First-principles data

Formula  Symmetry  Case  Theory  Remark  Emission width at 0 K (hole capture at charge 0) [eV]
monoclinic HfO2  P21/c  interstitial Rh, net spin 0 μB at charge +1 and 1 μB at charge 0  DD-r2SCAN  one charge is never the lowest (negative U); the host also self-traps holes; such values missed their lab check  0.54